At the rev-vdW-DF2 level, scission of a ring bond in cyclo[C(CH3)(NCH3)N(CH3)SiH]*, yielding SiHC(CH3)(NCH3)2*, on Co(0001) (remark: not checked against measurements) shows a ΔE_rxn (species adsorbed separately) of 0.91 eV.